Task: estimate the PBEsol result for Au2AgSb2Sn in P-4m2.
Answer: lowest zone-center optical phonon frequency (negative if imaginary) 27.88 cm^-1